Calculated properties

We ran SevenNet-l3i5 (machine-learned potential) on a tin dopant on a germanium site in rhombohedral Sr3GeN3 [R-3] (site fraction 1/6) and found that its substitution energy is 0.93 eV.
When the (11-20) surface of SrZn3 [R-3m] (8.6 Å film) is calculated with r²SCAN+SOC, the γ_surf is 0.84 J/m^2.
When rhombohedral FrRhF6 [R-3] is calculated with r2SCAN, the lattice constant a is 7.913 Å and the unit-cell edge length c is 8.103 Å.
When a potassium dopant on a lanthanum site (3-fold site) in orthorhombic La7Pt2Te2 [Imm2] (site fraction 1/21) is calculated with r²SCAN+SOC (remark: doubtful: it includes the strain energy of another functional's geometry), the substitution energy is 1.07 eV.
We ran r2SCAN on an antimony dopant on a silicon site in monoclinic Y2Cr2CSi2 [C2/m] (site fraction 1/8) and found that its lattice constant a is 10.62 Å, its unit-cell parameter b is 3.749 Å, its unit-cell edge length c is 7.022 Å, its average distance from the dopant site to its 4 nearest neighbors is 2.617 Å and its relative variation of the volume per atom is 2.300 %.
We ran v2-sregTM on a neutral silver monovacancy (site 1 of 5) in hexagonal PtAg15 [P-6m2] (32 atoms per supercell) and found that its near-Fermi-level density of states (DOS, window half-width ≈ 0.4 eV) is 0.297 states/eV per atom.
When tetragonal Nb4WSi3(101) [I4/mcm] (film thickness 9.0 Å) is calculated with HISS (remark: doubtful: it includes the strain energy of another functional's geometry), the γ_surf is 2.57 J/m^2.
We ran HSE06 on a neutral zinc monovacancy (site 3 of 3) in monoclinic Zn12In [C2/m] (26 atoms per supercell) and found that its near-Fermi-level density of states (DOS, window half-width ≈ 0.4 eV) is 0.289 states/eV per atom.
When monoclinic Zr2Fe2Cu [C2/c] is calculated with r2SCAN, the formation enthalpy is 0.14 eV atom⁻¹.
When tetragonal ScMnGe [P4/nmm] is calculated with HSE06, the calculated band gap is 0.00 eV.
We ran HISS on rhombohedral Hf3NbN4(11-20) [R-3m] (film thickness 6.3 Å) (remark: doubtful: it includes the strain energy of another functional's geometry) and found that its γ_surf is 2.82 J/m^2.
We ran PBEsol on a neutral nitrogen monovacancy (site 1 of 2) in trigonal TaWN [P31m] (27 atoms per supercell) and found that its near-Fermi-level density of states (DOS, window half-width ≈ 0.4 eV) is 0.502 states/eV per atom.
When the (100) surface of NiAu2In [I4/mmm] (6.1 Å film) is calculated with HSE06 (remark: doubtful: it includes the strain energy of another functional's geometry), the γ_surf is 1.06 J/m^2.
When tetragonal IrCo2Pt(100) [P4/nmm] (film thickness 3.7 Å) is calculated with PBEsol+SOC, the work function Φ is 5.22 eV.
When a neutral nitrogen monovacancy (site 1 of 2) in monoclinic B5N2PAs2 [Cm] (relative to the pure elements, supercell of 30 atoms) is calculated with r2SCAN, the formation energy is 4.03 eV.
We ran HSE12 on tetragonal CdZn4SSe4(100) [I-4m2] (film thickness 6.0 Å) (remark: doubtful: it includes the strain energy of another functional's geometry) and found that its γ_surf is 0.41 J/m^2.
We ran r2SCAN on Zn substituting for Cu in spinel GeCu2O4 [I41/amd] (1 in 8) (remark: not the ground state; doubtful: two programs disagree under PBEsol) and found that its M_tot per cell is 7 Bohr magnetons.
When a lead dopant on a tantalum site in tetragonal TaW [P4/nmm] (site fraction 1/16) is calculated with rev-vdW-DF2 (remark: doubtful: it includes the strain energy of another functional's geometry), the substitution energy is 3.09 eV.
When tetragonal SrRuGa [P4/nmm] is calculated with MACE-MPA-0 (machine-learned potential) (remark: without LO-TO splitting), the highest Γ-point phonon frequency is 220 cm-1.
When rhombohedral RuCoNi2(10-10) [R-3m] (film thickness 4.4 Å) is calculated with PBEsol, the avg. NN distance r_NN is 2.385 Å, the film thickness (nucleus to nucleus) is 3.361 Å and the shortest nearest-neighbor distance is 2.324 Å.
When the (10-10) surface of ScZr2N3 [P-3m1] (5.5 Å film) is calculated with r²SCAN+SOC (remark: doubtful: it includes the strain energy of another functional's geometry), the γ_surf is 3.09 J/m^2.
We ran PBEsol on α-Sr2VO4(100) [I4/mmm] (film thickness 9.4 Å) and found that its near-Fermi-level density of states (DOS, window half-width ≈ 0.2 eV) is 0.238 states/eV per atom, its spin polarization near E_F is 86.10 % and its maximum spin magnetic moment on a single atom is 0.975 Bohr magnetons.
We ran rVV10 on a neutral Se vacancy (site 3 of 3) in Cd6ZnS4Se3 [R3m] (42-atom cell, from the pure elements) (remark: doubtful: it includes the strain energy of another functional's geometry) and found that its formation energy is 1.69 eV.
We ran r²SCAN+D3(BJ)-ATM on TiNbO4 [Pmma] and found that its near-Fermi-level density of states (DOS, window half-width ≈ 0.4 eV) is 0.325 states/eV per atom, its spin polarization near E_F is 73.86 % and its maximum spin magnetic moment on a single atom is 0.327 Bohr magnetons.
When a nickel dopant on a rhodium site in cubic LiScRhSb [F-43m] (site fraction 1/8) is calculated with PBEsol, the substitution energy is 1.61 eV.
When undoped ZnTe (F-43m) is measured, the band gap is 2.26 eV (298 K). We ran HSE06 on a scandium dopant on a zinc site in sphalerite ZnTe (site fraction 1/16) and found that its calculated largest E_g near the Fermi energy is 1.980 eV, its calculated E_gap (HOMO-LUMO) is 0.128 eV and its maximum spin magnetic moment on a single atom is 0.649 Bohr magnetons.
When As substituting for S (site 1 of 5) in CdZn5S5Se [Cm] (1 in 15) is calculated with EV93 (remark: doubtful: the moment doesn't fit the electron count, so bands are partly filled on this k-mesh), the M_tot per cell is 0.748 Bohr magnetons and the maximum spin magnetic moment on a single atom is 0.213 Bohr magnetons.
We ran PBEsol on a hafnium dopant on a zirconium site in rhombohedral ScZr3O [R-3m] (site fraction 1/21) and found that its near-Fermi-level density of states (DOS, window half-width ≈ 0.4 eV) is 0.963 states/eV per atom.
We ran HSE06 on an oxygen dopant on a chlorine site in PbFCl-type CaHCl (site fraction 1/16) and found that its substitution energy is 2.07 eV.
We ran PET-OMat-S (machine-learned potential) on cubic Ag3ZnIn8 [Pm-3m] and found that its v_L (polycrystal) is 2.756 km/s, its aggregate shear-wave velocity V_S is 1.296 km/s and its Debye temperature from elastic wave velocities is 148.5 K.
When monoclinic BaPbSrCaTe4 [P2/m] is calculated with r2SCAN, the bulk modulus B_0 is 36 GPa.
We ran r²SCAN+rVV10 on a germanium substitutional in rhombohedral graphite (C) [R-3m] (site fraction 1/50) and found that its substitution energy is 5.56 eV.